## cubic germanium [Fd-3m, no. 227], cleavage fracture on a (111) plane decorated with P_Ge substitutional defects, 1.79 P atoms/nm² (1 per 4 primitive in-plane cells), charge-neutral supercell, cleavage plane between atomic layers 2.46 Å apart, P in the crystal prior to cleavage
r²SCAN results
Bader charge of P: -0.58 e
shortest P-Ge distance: 2.412 Å

## cubic hafnium nitride [Fm-3m, no. 225], interstitial P (P(i)) diffusion, in its stable configuration P displaces N and occupies its site, at the highest-energy transition state for 3D diffusion, P coordinated by 2 N and 2 Hf
r²SCAN results
Bader charge of P: -0.15 e
Bader volume of P: 11.9 Å³

## cubic indium phosphide [F-43m, no. 216], Sn-vacancy pair (Sn(In)–V(In)), charge -2, atom: P with 3 In at 2.52 to 2.53 Å, 2.2 Å from the defect
r²SCAN results
Bader charge of P (ground state): -0.67 e
change in the Bader charge of P (from the perfect crystal): 0.15 e

## zinc-blende gallium phosphide, Mg-vacancy pair (Mg(Ga)–V(P)), charge state +2
r²SCAN results
Bader charge of P (mean over 3 atoms 3.0 Å from the defect's centre): -1.10 e
Bader charge of Ga (mean over 3 atoms 3.6 Å from the defect's centre): 0.73 e
Bader charge of P (mean over 4 atoms 4.1 Å from the defect's centre): -0.79 e
Bader charge of Ga (mean over 3 atoms 4.7 Å from the defect's centre): 0.80 e
Bader charge of P (mean over 3 atoms 5.0 Å from the defect's centre): -0.79 e

## zinc-blende cadmium telluride [F-43m, no. 216], P-vacancy pair (P(Te)–V(Te)), charge +1, atom: P with 4 Cd at 2.46 to 2.54 Å, part of the defect
r²SCAN results
Bader charge of P (ground state): -0.77 e